| Formula | Space group | Functional | Maximum principal index of refraction at λ = 1550 nm |
|---|---|---|---|
| AgAlSi2P4 | I-42m | r2SCAN with the gap of HSE06, with independent particles | 3.28 |
| BeB2C2 | Pmmn | r2SCAN with the gap of HSE06, with independent particles | 2.90 |